Within r²SCAN, La3YSc4O12 (Pm) (at 300 K) is found to have a median mean free path of heat-carrying phonons of 63 nm, a κ-weighted median phonon speed of 3.5 km/s and a median relaxation time τ of the heat carriers of 16 ps. orthorhombic SrBiO2Br (Cmcm) (at 300 K) was studied in r²SCAN, where its median mean free path of heat-carrying phonons equals 16 nm, its κ-weighted median phonon speed equals 1.9 km/s and its median relaxation time τ of the heat carriers equals 9.1 ps. Within r²SCAN, monoclinic LaBiO4 (P2_1/c) (at 600 K) is found to have a median mean free path of heat-carrying phonons of 15 nm, a κ-weighted median phonon speed of 2.4 km/s and a median relaxation time τ of the heat carriers of 6.2 ps. Within r2SCAN+rVV10, CrMoS4 (P-6m2) (at 600 K) is found to have a median mean free path of heat-carrying phonons of 56 nm, a κ-weighted median phonon speed of 3.8 km/s and a median relaxation time τ of the heat carriers of 11 ps.